| formula | symmetry | case | theory | result |
|---|---|---|---|---|
| Hf-Ti-In compound HfTi2In | P4/mmm | - | r2SCAN | D(E) averaged from about 0.4 eV below to about 0.4 eV above EF 1.107 states/eV per atom |
| zirconium gallium carbide Zr10Ga6C | P-31m | Ti_Zr (site 3 of 3), 5% Ti doping | r2SCAN+SOC | D(E) averaged from about 0.4 eV below to about 0.4 eV above EF 0.751 states/eV per atom |
| calcium silver germanide CaAg2Ge2 | I4/mmm | Ge_Ag^{0}, cell size N_atoms = 25 | AM05 | D(E) averaged from about 0.4 eV below to about 0.4 eV above EF 0.269 states/eV per atom |
| VPt2Se4Te2 | C2/m | Va_Te^{0}, cell size N_atoms = 27 | rVV10 | D(E) averaged from about 0.4 eV below to about 0.4 eV above EF 0.555 states/eV per atom; degree of spin polarisation around EF 39.20 %; total spin magnetic moment of the cell 4.033 Bohr magnetons; maximum site-projected spin moment 1.589 Bohr magnetons |
| Ba-Mg-Pt-Au compound BaMg2PtAu | Fmm2 | - | HSEsol | D(E) averaged from about 0.4 eV below to about 0.4 eV above EF 0.356 states/eV per atom |
| Nb-Mo compound NbMo15 | Pm-3m | B_i^{0}, cell size N_atoms = 32 | r2SCAN+D3(BJ)-ATM | D(E) averaged from about 0.4 eV below to about 0.4 eV above EF 0.594 states/eV per atom |
| strontium palladium germanide Sr2Pd3Ge | R-3m | - | SG4 | D(E) averaged from about 0.4 eV below to about 0.4 eV above EF 0.429 states/eV per atom |
| Ta-W-Mo compound TaW2Mo5 | I4/mmm | W_Ta^{0}, cell size N_atoms = 32 | PBEsol | D(E) averaged from about 0.4 eV below to about 0.4 eV above EF 0.515 states/eV per atom |